Calculated properties

[RPBE//rev-vdW-DF2] dmap adsorbed on Al-terminated NiAl(100), dmap: 1-dimethylamino-2-propoxide (remark: the same calculation in rev-vdW-DF2 missed its lab check): formation energy (gas-phase reference states: CH4, H2O, NH3, H2) = 4.29 eV
[RPBE//rev-vdW-DF2] CCHN adsorbed on Co/Si-terminated CoSi2(110) (remark: the same calculation in rev-vdW-DF2 missed its lab check): formation energy relative to CH4(g), NH3(g) and H2(g) = 3.99 eV
[optB88-vdW//rev-vdW-DF2] SiCH3 at Ni-terminated Ni2Si(100) (δ phase, b < a < c axis convention) precovered by 2.9 PF3 per nm², 1.05 nm² cell (remark: the same calculation in rev-vdW-DF2 missed its lab check on clean surfaces): formation energy relative to CH4(g), SiH4(g) and H2(g) = -0.60 eV, change in adsorption energy relative to the clean surface (positive = weaker binding) = 0.02 eV
[rev-vdW-DF2] CH3C(CH2)O adsorbed on W(110) (remark: this method missed its lab check): formation energy relative to CH4(g), H2O(g) and H2(g) = 0.91 eV
[r2SCAN+rVV10//rev-vdW-DF2] cyclo[C(CH3)CH(SiI)CHCHCH] adsorbed on Sc/Si-terminated ScSi(010) (axes c < a < b) (remark: the same calculation in rev-vdW-DF2 missed its lab check; an adsorbate has partly split; some starts fell apart, so it may be short-lived): formation energy (gas-phase reference states: CH4, SiH4, HI, H2) = 5.55 eV
[HSE06] C_i near the Al2O3/4H-SiC(0001) interface, 5.4 Å into the 4H-SiC from interface 2, the C face, (000-1), of 4H-SiC against Al2O3, bonded to 1 C + 2 Si at charge +2, bonded to 4 Si at charge -2, Fermi level at the VBM of 4H-SiC, against graphite (remark: one site in one model; its depth differs with its charge; not checked against measurements): formation energy of the +2 charge state = 3.89 eV, formation energy of the -1 charge state = 8.92 eV
[r2SCAN] a Si vacancy near the interface of Al2O3 on Si(001), 4.6 Å into the Si from interface 1, the upper (001) face of Si against Al2O3, at a site bonded to 4 Si, Fermi level at the VBM of Si, against Si (remark: one site in one model; a nearby site is lower; a lower state of another sort isn't counted; not converged with the cell's size; not checked against measurements): formation energy of the +1 charge state = 3.37 eV
[HSE06] F interstitial in amorphous In-Ga-O (In:Ga = 2:1), mean over 4 sites with 3 In around the defect's anion, Fermi level at the conduction band minimum, against ½F2 (remark: a learned potential made the glass; not checked against measurements): energy required to form the defect in charge state -1 = -2.95 eV
[HSE06+D3(BJ)] S on O's site near the interface of amorphous HfO2 on monolayer MoS2, 1.4 Å into the amorphous HfO2 from interface 2, at a site bonded to 3 Hf, Fermi level at the VBM of monolayer MoS2, against orthorhombic S8 and O2 molecules (remark: one site in one model; includes a wider rearrangement of the stack; its depth differs with its charge; not checked against measurements): formation energy of the +4 charge state = -2.89 eV
[HSE06] interstitial O near the interface of HfO2/SiO2 on Si(001), 1.6 Å into the amorphous HfO2 from interface 2, the first interface of SiO2 with HfO2, bonded to 4 Hf at charge -2, Fermi level at the VBM of Si, against O2 molecules (remark: one site in one model; not checked against measurements): formation energy of the -2 charge state = -2.27 eV
[HISS] O vacancy near the interface in Hf0.5Zr0.5O2/SiO2/Si(001), 2.1 Å into the amorphous SiO2 from interface 2, the first interface of SiO2 with Hf0.5Zr0.5O2, at a site bonded to 2 Si, Fermi level at the VBM of Si, against O2 molecules (remark: one site in one model; not checked against measurements): formation energy of the 0 charge state = 5.53 eV
[r2SCAN+rVV10//rev-vdW-DF2] SiH2Cl adsorbed on Si-terminated tetragonal MoSi2(112) precovered with 5.6 I per nm², 1.24 nm² cell (remark: the same calculation in rev-vdW-DF2 missed its lab check on clean surfaces; the surface itself rearranges; the layer rearranges into a higher form than its reference, and a lower one may exist; an adsorbed state may be short-lived; the search may have missed a lower arrangement of the layer): formation energy relative to SiH4(g), HCl(g) and H2(g) = -0.78 eV, change in adsorption energy relative to the clean surface (positive = weaker binding) = 0.98 eV
[HSE06] Zn on Si's site near the interface of pseudomorphic Si0.75Ge0.25 on Si(001), 2.0 Å into the Si from interface 1, at a site bonded to 4 Si, Fermi level at the VBM of Si0.75Ge0.25, against hcp Zn and Si (remark: one site in one model; a charge may be bound only by the small cell; a hybrid's energy for a metal is a doubtful reference; not checked against measurements): formation energy of the +1 charge state = 2.55 eV
[rev-vdW-DF2] C adatom on Al/Co-terminated CoAl(110) (remark: this method missed its lab check): energy of formation from CH4(g) and H2(g) = 1.47 eV
[r2SCAN+rVV10//rev-vdW-DF2] COOH on CH2CHCH2/Ir(111) at a precoverage of 2.9 CH2CHCH2/nm², 1.03 nm² cell (remark: the same calculation in rev-vdW-DF2 missed its lab check on clean surfaces): formation energy relative to H2O(g), CH4(g) and H2(g) = 1.05 eV, change in adsorption energy relative to the clean surface (positive = weaker binding) = 0.00 eV
[RPBE//rev-vdW-DF2] AlH(CH3) adsorbed on (110)-oriented RhAl with Al/Rh termination after predeposition of 15.8 Rh atoms/nm², 1.01 nm² cell (remark: the same calculation in rev-vdW-DF2 missed its lab check on clean surfaces; a bond is so stretched that an adsorbate may be little more than its pieces; a pose with a barely broken bond is lower; an adsorbed state may be short-lived): formation energy referenced to solid aluminum and CH4 gas = -1.34 eV, change in adsorption energy relative to the clean surface (positive = weaker binding) = -0.39 eV
[r2SCAN] near-interface V_Si for SiO2 on polar-face 4H-SiC (model 3), 5.8 Å into the 4H-SiC from interface 1, the Si face, (0001), of 4H-SiC against SiO2, at a site bonded to 4 C, Fermi level at the VBM of 4H-SiC, against Si (remark: one site in one model; the defect moves or rebonds away from this site; not checked against measurements): formation energy of the +2 charge state = 4.53 eV, formation energy of the 0 charge state = 7.15 eV
[optB88-vdW//rev-vdW-DF2] AlHF adsorbed on the Al/Ru-terminated RuAl(110) surface (remark: the same calculation in rev-vdW-DF2 missed its lab check): formation energy referenced to solid aluminum and HF gas = -3.62 eV
[HISS] N vacancy near the interface of SiO2 on Si3N4 (model 2), 6.3 Å into the amorphous Si3N4 from interface 2, at a site bonded to 3 Si, Fermi level at the VBM of amorphous Si3N4, against N2 molecules (remark: one site in one model; not checked against measurements): formation energy of the +2 charge state = -0.07 eV, formation energy of the +1 charge state = 1.40 eV, formation energy of the 0 charge state = 3.36 eV, formation energy of the -1 charge state = 6.61 eV
[HISS] an interstitial N2 molecule in amorphous Ga-Zn oxide (Ga:Zn = 1:1), at a site beside a void where it rests at charge 0 as an N2 molecule, with N bonded to Zn at 2.33 Å, and N bonded to no metal, Fermi level at the conduction band minimum, against N2 gas (remark: a learned potential made the glass; not checked against measurements; without dispersion; one site in one model): energy required to form the defect in charge state 0 = 1.02 eV
[r2SCAN+rVV10//rev-vdW-DF2] Hf(CH3O)(MeCp)2(NH3) adsorbed on Hf/N-terminated HfN(100) (remark: the same calculation in rev-vdW-DF2 missed its lab check): energy of formation from Hf(s), CH4(g), H2O(g), NH3(g) and H2(g) = 9.49 eV
[RPBE//rev-vdW-DF2] adsorbed CH2C(O)CHC on Al-terminated Ni2Al3(10-11) (remark: the same calculation in rev-vdW-DF2 missed its lab check): formation energy relative to CH4(g), H2O(g) and H2(g) = 4.11 eV
[rev-vdW-DF2] atomic hydrogen adsorbed on molybdenum (321) with CH2CHCH2 preadsorbed at 2.7 per nm², 1.11 nm² cell (remark: this method missed its lab check on clean surfaces): formation energy relative to H2(g) = -0.73 eV, change in adsorption energy relative to the clean surface (positive = weaker binding) = 0.04 eV
[optB88-vdW//rev-vdW-DF2] SiH2CH3 adsorbed on Br-precovered (7.9 nm⁻²) Si-terminated TaSi2(10-12), 1.53 nm² cell (remark: the same calculation in rev-vdW-DF2 missed its lab check on clean surfaces; the surface itself rearranges; the layer rearranges into a higher form than its reference, and a lower one may exist; the layer has a lower arrangement that the search missed; may include a further rebuilding of the surface): formation energy relative to CH4(g), SiH4(g) and H2(g) = 0.42 eV, change in adsorption energy relative to the clean surface (positive = weaker binding) = 1.04 eV
[r2SCAN] interstitial O near the interface of amorphous HfO2 on amorphous In2O3, 3.4 Å into the amorphous HfO2 from interface 2, bonded to 3 Hf + 1 O at charge 0, bonded to 3 Hf at charge -2, Fermi level at the VBM of amorphous In2O3, against O2 molecules (remark: one site in one model; not checked against measurements): formation energy of the 0 charge state = 1.03 eV, formation energy of the -1 charge state = 2.75 eV
[r2SCAN] interstitial oxygen close to the interface between Al2O3 and GaN(0001), 3.8 Å into the amorphous Al2O3 from interface 1, the Ga face, (0001), of GaN against Al2O3, bonded to 2 Al + 1 O at charge 0, bonded to 3 Al at charge -2, Fermi level at the VBM of GaN, against O2 molecules (remark: one site in one model; not checked against measurements): formation energy of the 0 charge state = 0.50 eV, formation energy of the -1 charge state = 1.07 eV, formation energy of the -2 charge state = 1.38 eV
[HSE06] fluorine interstitial defect in amorphous In-Ga-Zn oxide of metal composition In:Ga:Zn = 5:1:6, at a site where it rests at charge -1 as a fluoride ion, with F bonded to Ga at 2.02 Å, In at 2.33 Å, Zn at 2.45 Å, Fermi level at the conduction band minimum, against ½F2 (remark: a learned potential made the glass; not checked against measurements; one site in one model; includes a lasting rearrangement of the glass): energy required to form the defect in charge state -1 = -3.11 eV
[HSE06] germanium vacancy close to the interface between SiO2 and Si0.5Ge0.5(001) strained to the Si lattice constant, 4.9 Å into the Si0.5Ge0.5 from interface 2, at a site bonded to 2 Ge + 2 Si, Fermi level at the VBM of Si0.5Ge0.5, against Ge (remark: one site in one model; not checked against measurements): formation energy of the 0 charge state = 3.28 eV, formation energy of the -3 charge state = 5.21 eV
[HISS] an O vacancy near the interface of amorphous ZrO2 on amorphous SiO2, 2.7 Å into the amorphous SiO2 from interface 2, at a site bonded to 2 Si, Fermi level at the VBM of amorphous ZrO2, against O2 molecules (remark: one site in one model; not checked against measurements): formation energy of the 0 charge state = 6.22 eV
[rev-vdW-DF2] HCOO on MeCp-covered Ru(0001) (MeCp coverage 1.9 nm⁻²), 1.59 nm² cell (remark: this method missed its lab check on clean surfaces): formation energy relative to H2O(g), CH4(g) and H2(g) = 0.43 eV
[optB88-vdW//rev-vdW-DF2] SiH3SiH2SiH2 adsorbed on Br-precovered (7.4 nm⁻²) Si-terminated Mo3Si(110), 1.35 nm² cell (remark: the same calculation in rev-vdW-DF2 missed its lab check on clean surfaces): energy of formation from SiH4(g) and H2(g) = 0.18 eV
[rev-vdW-DF2] adsorbed SiI2CH3 on Si-terminated Mo5Si3(110) (remark: this method missed its lab check; some starts fell apart, so it may be short-lived): formation energy (gas-phase reference states: CH4, SiH4, HI, H2) = -2.59 eV